Computed values

r²SCAN run on CoRuF6 (R-3), at 3 GPa finished: V/N = 11.6 Å³/atom
PBEsol run on Li2AgAl3Te6 (P31m) finished: V/N = 26.1 Å³/atom
r²SCAN run on CaAuZn₃ (I4mm, No. 107) finished: V/N = 19.2 Å³/atom
DD-r2SCANH run on Cs₄AuCuAs₂ (C2/m, No. 12) finished: calculated min. direct gap = 2.091 eV
vdW-DF2 run on NiAu₂In (P4/mmm, No. 123) (remark: doubtful: it relaxed to a cell whose proportions differ from the given one's by over 8%) finished: V/N = 20.1 Å³/atom
HSE12 run on Mg₅S₂Te₃ (I-4m2, No. 119), applied [110]–[001] shear of +3.6% finished: calculated min. direct gap = 3.381 eV
LDA run on Y₂BiO₂ (I4/mmm, No. 139) finished: N(E) within ~0.4 eV of EF = 0.118 states/eV per atom
PBEsol run on CsLiCdO₂ (P3m1, No. 156) finished: heat of formation = -1.29 eV/atom
r²SCAN run on HfTiNS (R3m, No. 160) finished: V/N = 13.3 Å³/atom
PBEsol run on MgHfPtZn (F-43m), -1.5% biaxial strain in the (001) plane finished: lowest zone-center optical phonon frequency (negative if imaginary) = 98.85 cm-1
SevenNet-l3i5 (machine-learned potential) run on rubidium niobate (R3m, No. 160) finished: heat of formation = -2.37 eV/atom
BEEF-vdW run on FeIr₇ (Fm-3m, No. 225), under an applied pressure of 10 GPa (remark: not the ground state) finished: spin polarization around the Fermi energy = 17.40 %, largest atomic spin magnetic moment = 3.016 μ_B
PET-OMAD-S (machine-learned potential) run on Sn₈Si₇C (R3m, No. 160) finished: bulk modulus B = 61 GPa
MACE-MPA-0 (machine-learned potential) run on CdSnTeO₆ (P312, No. 149) finished: heat of formation = -1.44 eV/atom
r²SCAN run on Sn₂GeS₅Se (P3m1, No. 156) finished: CBM effective mass = 0.52 m0
PET-OMAD-S (machine-learned potential) run on BaSr₃Cl₄Br₄ (I4mm, No. 107) finished: V/N = 31.0 Å³/atom